{"formula": "α-cristobalite SiO2(101) with 4.9 single silanols per nm²", "case": "surface O atom (bonded to Si, and to Al of the adsorbate; 0.3 Å below the adsorbate-free surface's top heavy atom) beside the adsorbed product of the step O-AlMe(OiPr)* + H → O-Al(OiPr)* + CH4 (earlier: AlMe2(OiPr) monomer binds at O-H and loses Me as CH4), coverage 0.61 per nm²", "xc": "PBEsol ΔSCF on r2SCAN+rVV10 geometries", "remark": "its lab check passed, but had no case like this; the product may have lower forms", "EB(O 1s) (adsorbate-free surface E_vac = 0, calibrated to one experimental line) [eV]": 536.82, "O 1s relative binding energy (substrate line set to zero) [eV]": -1.12}
{"formula": "a-HfO₂ with OH coverage of 6.7 nm⁻²", "case": "surface O atom (bonded to O and 3 Hf; 4.6 Å below the adsorbate-free surface's top heavy atom; one of 2 alike) beside reacted XeF2 (split into Xe (with no bond to the surface) and 2 × F (on Hf)), 0.84 nm⁻² coverage", "xc": "r2SCAN ΔSCF on r2SCAN+rVV10 geometries", "remark": "its lab check passed, but had no case like this; one small patch, and a learned potential made the glass; other products may be lower; less sure, as electrons probably drifted into a level that the hole pulls down", "EB(O 1s) (adsorbate-free surface E_vac = 0, calibrated to one experimental line) [eV]": 536.78, "O 1s relative binding energy (substrate line set to zero) [eV]": 2.43, "ΔBE_final(O 1s) vs. substrate peak [eV]": 0.04}
{"formula": "hydroxylated α-Al2O3(0001), with 15.3 bridging OH per nm²", "case": "surface O atom (bonded to H and Al, and to Al of the adsorbate; donating 2 H bonds to O; 0.2 Å above the adsorbate-free surface's top heavy atom) beside the adsorbed product of the step O-H* + O-AlEt2* → (O)2AlEt* + C2H6 (earlier: AlEt3 monomer binds at O-H and loses Et as C2H6), coverage 0.73 per nm²", "xc": "HSE06 ΔSCF on r2SCAN+rVV10 geometries", "remark": "its lab check passed, but had no case like this; the product may have lower forms", "EB(O 1s) (adsorbate-free surface E_vac = 0, calibrated to one experimental line) [eV]": 536.18, "O 1s relative binding energy (substrate line set to zero) [eV]": 2.03}
{"formula": "clean W(110)", "case": "O atom (in ClMoO2; bonded to Mo, and to 2 W of the surface) of the adsorbed product of the step MoO2Cl2 → MoO2Cl* + Cl*, 0.88 nm⁻² coverage", "xc": "PBEsol ΔSCF on r2SCAN+rVV10 geometries", "remark": "its lab check passed, but had no case like this; the product may have lower forms", "O 1s binding energy (referenced to the Fermi level, calibrated to one measured line) [eV]": 530.86}
{"formula": "hydroxylated (0001) surface of wurtzite ZnO with 5.6 bridging OH groups per nm²", "case": "O atom (in C2H5O3Zn; bonded to 2 O) of the adsorbed product of the step O-ZnEt* + O3 → O-Zn(CH2CH2-OOOH)* (earlier: ZnEt2 binds at O-H and loses Et as C2H6), 0.92 nm⁻² coverage", "xc": "r2SCAN ΔSCF on r2SCAN+rVV10 geometries", "remark": "its lab check passed, but had no case like this; the slab has an unscreened polarization field; the slab's own field lowers the top's lines by roughly 0.2 eV against the substrate's; the product may have lower forms; less sure, as electrons probably drifted into a level that the hole pulls down", "EB(O 1s) (adsorbate-free surface E_vac = 0, calibrated to one experimental line) [eV]": 538.02, "O 1s relative binding energy (substrate line set to zero) [eV]": 4.75}
{"formula": "Si-terminated bare CoSi₂(111) surface (outermost trilayer Si-Co-Si)", "case": "O atom (bonded to C, and to Si of the surface) of intact adsorbed acetone, 0.91 nm⁻² coverage", "xc": "PBEsol ΔSCF on r2SCAN+rVV10 geometries", "remark": "its lab check passed, but had no case like this; a bond of the surface opens", "O 1s binding energy (referenced to the Fermi level, calibrated to one measured line) [eV]": 530.82}
{"formula": "bare rutile TiO2(110)", "case": "surface O atom (bonded to 2 Ti, and to Hf of the adsorbate; level with the adsorbate-free surface's top heavy atom; one of 2 alike) beside the adsorbed product of the step Hf(NMe2)4 → Hf(NMe2)3* + NMe2*, coverage 0.87 per nm²", "xc": "r2SCAN ΔSCF on r2SCAN+rVV10 geometries", "remark": "its lab check passed, but had no case like this; the product may have lower forms", "EB(O 1s) (adsorbate-free surface E_vac = 0, calibrated to one experimental line) [eV]": 535.73, "O 1s relative binding energy (substrate line set to zero) [eV]": -0.32, "O 1s XPS shift due to initial-state effects, measured from the substrate's own peak [eV]": -0.43, "ΔBE_final(O 1s) vs. substrate peak [eV]": 0.11}
{"formula": "a-InGaZnO₄ with OH coverage of 6.9 nm⁻²", "case": "surface O atom (bonded to Ga and In; accepting an H bond from N; 1.2 Å below the adsorbate-free surface's top heavy atom) beside reacted Sn(NMe2)4 (turned into C8H25N4Sn (with H from the slab, on Ga and O)), 0.86 nm⁻² coverage", "xc": "r2SCAN ΔSCF on r2SCAN+rVV10 geometries", "remark": "its lab check passed, but had no case like this; one small patch, and a learned potential made the glass; the surface is metastable, as it has a lower form; other products may be lower", "EB(O 1s) (adsorbate-free surface E_vac = 0, calibrated to one experimental line) [eV]": 534.63, "O 1s relative binding energy (substrate line set to zero) [eV]": 0.08, "O 1s XPS shift due to initial-state effects, measured from the substrate's own peak [eV]": -0.15, "ΔBE_final(O 1s) vs. substrate peak [eV]": 0.23}
{"formula": "Mo(110) surface with a 1/2 ML (2×1) oxygen overlayer in threefold sites", "case": "surface O atom (bonded to 3 Mo, and to Si of the adsorbate; 0.3 Å above the adsorbate-free surface's top heavy atom) beside reacted SiH3(NMe2) (split into C2H8NSi (on Mo and O) and H (on Mo)), 0.89 nm⁻² coverage", "xc": "r2SCAN ΔSCF on r2SCAN+rVV10 geometries", "remark": "its lab check passed, but had no case like this; other products may be lower", "O 1s binding energy (referenced to the Fermi level, calibrated to one measured line) [eV]": 531.76}
{"formula": "bare rutile SnO2(110)", "case": "O atom (in ClMoO2; bonded to Mo) of the adsorbed product of the step MoO2Cl2 → MoO2Cl* + Cl*, coverage 0.78 per nm²", "xc": "r2SCAN ΔSCF on r2SCAN+rVV10 geometries", "remark": "its lab check passed, but had no case like this; the product may have lower forms; less sure, as electrons probably drifted into a level that the hole pulls down", "EB(O 1s) (adsorbate-free surface E_vac = 0, calibrated to one experimental line) [eV]": 537.56, "O 1s relative binding energy (substrate line set to zero) [eV]": 0.62, "ΔBE_final(O 1s) vs. substrate peak [eV]": -0.32}
{"formula": "clean Co(0001)", "case": "O atom (in CH3O2S; bonded to S, and to 2 Co of the surface) of reacted MeSO3H (split into CH3O2S (on Co) and OH (on Co)), 1.19 nm⁻² coverage", "xc": "r2SCAN ΔSCF on r2SCAN+rVV10 geometries", "remark": "its lab check passed, but had no case like this; other products may be lower", "O 1s binding energy (referenced to the Fermi level, calibrated to one measured line) [eV]": 531.05}
{"formula": "Ru(0001) surface with a 1/4 ML p(2×2) oxygen adlayer in hcp hollow sites", "case": "O atom (in Cl3MoO; bonded to Mo) of reacted MoOCl4 (split into Cl3MoO (on O and Ru) and Cl (on Ru)), 0.99 nm⁻² coverage", "xc": "RPBE ΔSCF on r2SCAN+rVV10 geometries", "remark": "its lab check passed, but had no case like this; other products may be lower", "O 1s binding energy (referenced to the Fermi level, calibrated to one measured line) [eV]": 530.13}
{"formula": "(111) surface of iridium with 25% of its fcc hollows occupied by oxygen in a 2×2 superstructure", "case": "surface O atom (bonded to Ir, and to C and Al of the adsorbate; 0.9 Å above the adsorbate-free surface's top heavy atom) beside reacted AlMe2Cl (split into CH3AlCl (on Ir and O) and CH3 (on O)), 0.98 nm⁻² coverage", "xc": "r2SCAN ΔSCF on r2SCAN+rVV10 geometries", "remark": "its lab check passed, but had no case like this; other products may be lower", "O 1s binding energy (referenced to the Fermi level, calibrated to one measured line) [eV]": 531.17}
{"formula": "hydroxylated bixbyite In2O3(111), with 3.4 bridging OH per nm²", "case": "O atom (in ClMoO2; bonded to Mo, and to In of the surface; one of 2 alike) of the adsorbed product of the step O-H* + MoO2Cl2 → O-MoO2Cl* + HCl, coverage 0.56 per nm²", "xc": "HSE06 ΔSCF on r2SCAN+rVV10 geometries", "remark": "its lab check passed, but had no case like this; the product may have lower forms; less sure, as electrons probably drifted into a level that the hole pulls down", "EB(O 1s) (adsorbate-free surface E_vac = 0, calibrated to one experimental line) [eV]": 535.96, "O 1s relative binding energy (substrate line set to zero) [eV]": 2.13}
{"formula": "Si(100)-(2×1), with one OH and one H on each dimer, and every OH on the same side of the row", "case": "surface O atom (bonded to Si, and to Hf of the adsorbate; level with the adsorbate-free surface's top heavy atom; one of 2 alike) beside the adsorbed product of the step O-H* + O-Hf(NEtMe)3* → (O)2Hf(NEtMe)2* + HNEtMe (earlier: Hf(NEtMe)4 binds at O-H and loses NEtMe as HNEtMe), coverage 0.85 per nm²", "xc": "HSE06 ΔSCF on r2SCAN+rVV10 geometries", "remark": "its lab check passed, but had no case like this; the product may have lower forms", "EB(O 1s) (adsorbate-free surface E_vac = 0, calibrated to one experimental line) [eV]": 535.08}
{"formula": "nitrided SiO2 on Si0.75Ge0.25(110) strained to Si", "case": "mean line of the regular O atoms inside the amorphous SiO2 in a stack", "xc": "r2SCAN ΔSCF on HSE06 geometries", "remark": "one small model of the interface", "binding energy Eb of oxygen 1s electrons from the top of the Si₀.₇₅Ge₀.₂₅ valence band, anchored to one experimental line [eV]": 532.56}
{"formula": "hydroxylated monoclinic ZrO2(-111), with 4.5 bridging OH per nm²", "case": "O atom (in C6H18N3O3Zr; bonded to H and O; accepting an H bond from O, donating an H bond to O) of the adsorbed product of the step O-Zr(NMe2)3* + O3 → O-Zr(NMe2)2(NMeCH2-OOOH)* (earlier: Zr(NMe2)4 binds at O-H and loses NMe2 as HNMe2), coverage 0.75 per nm²", "xc": "PBEsol ΔSCF on r2SCAN+rVV10 geometries", "remark": "its lab check passed, but had no case like this; the product may have lower forms; less sure, as electrons probably drifted into a level that the hole pulls down", "EB(O 1s) (adsorbate-free surface E_vac = 0, calibrated to one experimental line) [eV]": 538.71, "O 1s relative binding energy (substrate line set to zero) [eV]": 3.89}